- CuSnAsTe (R3m, No. 160): r2SCAN+rVV10 shear modulus 21 GPa, modulus of elasticity in tension 57 GPa
- SiTe (Pnma): r2SCAN+D4 shear modulus 13 GPa, modulus of elasticity in tension 33 GPa
- SrCuGe3 (I4mm, No. 107): r2SCAN+rVV10 shear modulus 38 GPa, modulus of elasticity in tension 97 GPa
- Mg8Hg3RhS12 (P1, No. 1): r2SCAN shear modulus 19 GPa, modulus of elasticity in tension 52 GPa
- IrPS (P2_13, No. 198): r2SCAN shear modulus 139 GPa, modulus of elasticity in tension 341 GPa
- LaAgCdP2 (P3m1, No. 156): r2SCAN shear modulus 38 GPa, modulus of elasticity in tension 98 GPa
- Ag8Zn4In (C2/m, No. 12): r2SCAN shear modulus 25 GPa, modulus of elasticity in tension 70 GPa
- SrNi10Sb6 (Pnma, No. 62): r2SCAN shear modulus 31 GPa, modulus of elasticity in tension 85 GPa
- Nd3Ru2Ga3 (Cmcm, No. 63): r2SCAN shear modulus 33 GPa, modulus of elasticity in tension 88 GPa
- Ni6SiS2 (I4mm, No. 107): r2SCAN shear modulus 70 GPa, modulus of elasticity in tension 182 GPa
- ZrTe4 (I41/a): r2SCAN shear modulus 14 GPa, modulus of elasticity in tension 36 GPa
- UBr3F (C2/m): r2SCAN+D4 shear modulus 9 GPa, modulus of elasticity in tension 21 GPa
- quadruple perovskite SmCu3Mn4O12: r2SCAN shear modulus 115 GPa, modulus of elasticity in tension 297 GPa
- LaB12 (Fm-3m): r2SCAN shear modulus 203 GPa, modulus of elasticity in tension 464 GPa
- Pm2HgSe (P4/mmm, No. 123): r2SCAN shear modulus 23 GPa, modulus of elasticity in tension 61 GPa
- NdNi2Ge2 (I4/mmm, No. 139): r2SCAN shear modulus 54 GPa, modulus of elasticity in tension 142 GPa